{"formula": "Cl* on Ir(111)", "xc": "detailed balance with unit sticking on optB88-vdW//rev-vdW-DF2", "remark": "the same calculation in rev-vdW-DF2 missed its lab check on binding energies", "log10 k_des(200 °C) in s⁻¹": -18.4, "log10 k_des(300 °C) in s⁻¹": -12.7, "log10 k_des(400 °C) in s⁻¹": -8.7}
{"formula": "orthorhombic osmium diboride", "sg": "Pmmn", "case": "r2SCAN structure, axes a < c < b", "xc": "DFT (PBEsol)", "specific Sharvin conductance, (111) plane [×10¹⁵ S/m²]": 0.485}
{"formula": "Si(001)-(2×1), bare except at the reaction site", "case": "reaction SiH2Cl* → SiH2* + Cl* (decomposition of an adsorbed fragment; the group's Cl moves to a surface Si atom that is three or more bonds from its site, and its Si atom bonds to a surface Si atom that is two bonds from its site) at the two atoms of one dimer (Si-SiH2Cl and Si-Cl), 2.36 nm² cell", "xc": "transition-state theory on HSE06-D3(BJ)//r2SCAN+rVV10", "remark": "r2SCAN+rVV10 missed its lab check on barriers; a state with two lone dangling bonds may have a lower, spin-polarized form", "log10 k (k in s⁻¹) at 400 °C": 7.1, "log10 k (k in s⁻¹) at 600 °C": 8.2, "log10 k (k in s⁻¹) at 800 °C": 8.8, "log10 k (k in s⁻¹) at 1000 °C": 9.3}
{"formula": "SiO2(101) (α-cristobalite, single SiOH: 4.9 nm⁻²)", "case": "Cl atom (in Cl3HfOZn; bonded to Hf; one of 3 alike) of the adsorbed product of the step Zn-O-H* + HfCl4 → Zn-O-HfCl3* + HCl (earlier: ZnMe2 binds at O-H and loses Me as CH4, then H2O replaces the grafted group's Me with OH, releasing CH4), coverage 0.61 per nm²", "xc": "r2SCAN+rVV10", "remark": "the product may have lower forms", "bonded Cl–Hf distance [Å]": 2.34, "vertical position with respect to the top non-H surface atom prior to adsorption [Å]": 1.8}
{"formula": "amorphous InGaZnO4", "case": "O atom (bonded to 2 In, 1 Ga and 1 Zn; 3.08 Å from the defect) at an O vacancy (charge +2; the missing O was bonded to 1 Ga and 3 Zn; nearest metals Zn at 2.1 Å, Zn at 2.6 Å, Zn at 2.7 Å, Ga at 2.9 Å and In at 3.5 Å)", "xc": "HSE06 on r2SCAN geometries", "remark": "such values missed their lab check; a learned potential made the glass", "nuclear quadrupole coupling constant C_Q of ¹⁷O [MHz]": -2.92}
{"formula": "A-lanthanum(III) oxide", "case": "vanadium-on-La substitution, in its lowest form at each charge", "xc": "DD-r2SCAN", "remark": "not checked against measurements", "(2+/+) double donor level above the valence band [eV]": 2.74, "pressure dependence of the (+2/+1) level above EV, d(ET − EV)/dP [meV/GPa]": -37, "rate of change with pressure of EC − ET for the (+2/+1) level [meV/GPa]": 40}
{"formula": "interstitial oxygen at the asymmetric Σ27 grain boundary (1 -4 1)/(-11 -4 5) in body-centred cubic molybdenum (35.4° misorientation)", "case": "site ranked 74 of 87 from the most stable by a learned potential, 0.79 solute atoms per nm²", "xc": "RPBE", "remark": "not checked against measurements", "segregation energy E_seg, referenced to the lowest-energy site in bulk Mo (negative means segregation is favorable) [eV]": -0.31}
{"formula": "C", "sg": "Fd-3m", "case": "interstitial Al, charge +2, 1 unpaired electron, no free-carrier scattering, 1e20 defects/cm³, 300 K, relaxation-time approximation", "xc": "HSE06 (partly with r2SCAN force constants) + T-matrix and Boltzmann transport", "remark": "the same calculation in r2SCAN missed its lab check on dopants that give free carriers; leaves out scattering by the defect's spin or reorientation; from a small supercell, whose images affect the defect strongly", "frequency below which phonons contribute 50% of κL [THz]": 4.5, "phonon mean free path at 50% cumulative thermal conductivity [nm]": 2900}
{"formula": "anatase (titania)", "case": "Cu-on-Ti substitution, charge +2, spin 5/2, about Cs symmetry, nucleus: O with 2 Ti at 1.92 to 1.95 Å and 1 Cu at 1.98 Å, 1.98 Å from the atom with the most spin, mean of 2 alike", "xc": "DD-PBE0 on HSE06 geometries", "remark": "a lower, rearranged state exists", "¹⁷O isotropic hyperfine coupling constant [MHz]": -13.8, "axial component of the ¹⁷O hyperfine tensor, (A∥ − A_iso)/2 [MHz]": -4.77, "¹⁷O quadrupole coupling constant [MHz]": -4.45, "net unpaired spin inside the atomic Voronoi polyhedron [electrons]": 0.176}
{"formula": "Si (Fd-3m) with Te on 1.56% of the Si sites (7.7×10²⁰ cm⁻³)", "case": "periodic array of neutral dopants, at the undoped r2SCAN lattice, no spin-orbit coupling", "xc": "r2SCAN meta-GGA", "remark": "not checked against measurements; the band is ill-defined at some k-points; the mass is rough, as the band is strongly mixed", "band velocity renormalization v/v_undoped at the Fermi surface (corrected for Brillouin-zone folding)": 0.96}
{"formula": "decomposition of chemisorbed or physisorbed CH2CHCHC to surface-bound CHCHCHC and H on Al/Ni-terminated NiAl(110)", "xc": "harmonic transition-state theory on rev-vdW-DF2", "remark": "this method missed its lab check on barriers", "log10 of the forward rate coefficient in s⁻¹ at 200 °C": 7.7, "log10 of the forward rate coefficient in s⁻¹ at 300 °C": 8.4, "log10 of the forward rate coefficient in s⁻¹ at 400 °C": 8.9, "log10(k_rev/s⁻¹) at 300 °C, per site at unit coverages": 8.2}
{"formula": "polar dissociation of an isolated MoHCl2 molecule to MoCl2⁺ and H⁻ by electron impact", "xc": "ωB97M-V//ωB97X-D3(BJ)", "remark": "not checked against measurements", "thermodynamic threshold (T = 0 K) [eV]": 10.40}
{"formula": "Cl-atom loss on electron ionization of gaseous TaCl5(AsH3) (products: TaCl4(AsH3)⁺ + Cl + 2 e⁻)", "xc": "r2SCAN-D4//ωB97X-D3(BJ)", "remark": "not checked against measurements", "thermodynamic threshold (T = 0 K) [eV]": 10.48}
{"formula": "gas-phase reaction WCl5(NCO) → WCl5 + NCO", "xc": "PBE0-D3(BJ)", "remark": "not checked against measurements; spin-orbit coupling is treated only roughly", "bond dissociation enthalpy at 298 K [kJ mol⁻¹]": 254.8, "molar reaction entropy Δ_rS_m at 298 K and 1 bar [J/(mol K)]": 178}
{"formula": "an O vacancy with added N near the interface of amorphous Al2O3 on amorphous InGaZn4O7", "case": "0.1 Å into the amorphous Al2O3 from interface 1", "xc": "HSE06 hybrid DFT", "remark": "one site in one model; a metastable level; the glass itself may hold the carrier; this method missed its lab check", "thermodynamic transition level ε(+1/0) relative to the valence band maximum of amorphous InGaZn4O7 [eV]": 1.82}
{"formula": "sixth intermediate in the aqueous oxidation of the Ga-As bond of GaCl2(H2O)-AsH2 (a cluster model of GaAs) by Br2", "case": "3 further explicit waters, etchant at 1 mol/L, multistep oxidation; at this point: with the bond whole and a new group other than water on the metal after the oxidant has split", "xc": "B3LYP-D4/C-PCM", "Ga–As distance to the leaving group [Å]": 2.519, "Ga–Br distance to the incoming group [Å]": 2.353, "angle between the newly formed bond and the leaving-group bond [degrees]": 107}
{"formula": "gas-phase reaction Ru(EtCp)2 + Si(OH)(NH2)3 → Ru(OSi(NH2)3)(EtCp) + EtCpH", "case": "second reactant: a molecular model of a silanol on nitride; surface modeled: silicon nitride; EtCpH: 1-ethylcyclopentadiene", "xc": "PBE0-D3(BJ)//ωB97X-D3(BJ)", "remark": "not checked against measurements; the new group bends back onto the metal, which a surface may not allow", "enthalpy change from reactants to products at 298 K [kJ mol⁻¹]": 201.1}
{"formula": "single-crystal iron with (110) surface orientation", "xc": "RPBE", "work function [eV]": 4.62}
{"formula": "the reactant complex of the gas-phase addition MoO2F2 + CH3OH → MoO(CH3O)(OH)F2", "case": "singlet", "xc": "ωB97X-D3(BJ)", "H-O internuclear distance for the bond broken in going from reactants to products [Å]": 0.97, "Mayer bond index of the H-O bond that the reaction cleaves": 0.94, "d(Mo–O) for the bond formed by the reaction [Å]": 2.26, "Mayer bond order of the Mo–O bond formed in the reaction": 0.31, "d(H–O) for the bond formed by the reaction [Å]": 3.13, "Mayer bond order of the H–O bond formed in the reaction": 0.00}
{"formula": "otherwise bare Si0.5Ge0.5(001)-2×1 surface, biaxially strained by −2.0% to match the in-plane lattice of Si", "case": "reaction SiCl2* → SiCl* + Cl* (decomposition of an adsorbed fragment; the group's Cl moves to a surface Si atom that is two bonds from its site) bridging the two atoms of one dimer (Si and Si), 2.36 nm² cell", "xc": "HSE06-D3(BJ)//r2SCAN+rVV10", "remark": "not checked against measurements; one random arrangement of the alloy", "reaction energy (negative = exothermic) [eV]": 0.04, "reaction energy for forming the product at the most favourable site found [eV]": 0.07}
{"formula": "oxygen vacancy in amorphous In–Ga–Zn–O (In:Ga:Zn = 1:4:1)", "case": "174-atom sample no. 5", "xc": "HISS + transition-state theory with r2SCAN prefactors", "remark": "a learned potential made the glass; not checked against measurements; the highest saddle's energy is only estimated", "log₁₀(D / cm² s⁻¹) at 100 °C for EF = E_CBM, including trapping at q = 0": -37.5, "log₁₀(D / cm² s⁻¹) at 200 °C for EF = E_CBM, including trapping at q = 0": -29.7, "log₁₀(D / cm² s⁻¹) at 300 °C for EF = E_CBM, including trapping at q = 0": -24.6, "log₁₀(D / cm² s⁻¹) at 400 °C for EF = E_CBM, including trapping at q = 0": -20.9}
{"formula": "the gas-phase reaction CCl → C + Cl", "xc": "a collision-limit estimate on ωB97M(2)//PBE0-D3(BJ)", "remark": "not checked against measurements", "upper bound on log10(k∞/s⁻¹) at 200 °C": -28.5, "upper bound on log10(k∞/s⁻¹) at 300 °C": -20.8, "upper bound on log10(k∞/s⁻¹) at 400 °C": -15.5}
{"formula": "SiO2 layer on Si0.75Ge0.25(001) strained to match silicon in-plane", "case": "Si dangling bond (backed by two Si and one Ge, a centre of the Pb family) near the interface, 0.9 Å into the Si0.75Ge0.25 from interface 1, total charge 0, reaction: Si-H → bare Si + H in a nearby bond", "xc": "HSE06 hybrid DFT", "remark": "one path at one site in one model; more than one step, with one saddle converged; this method missed its lab check", "Ea (forward) [eV]": 2.57}
{"formula": "gas-phase negative ion formation via e⁻ + SiH3O → SiH3 + O⁻", "case": "parent molecule: siloxy radical", "xc": "r2SCAN-D4//ωB97X-D3(BJ)", "remark": "not checked against measurements", "thermodynamic threshold (T = 0 K) [eV]": 3.12}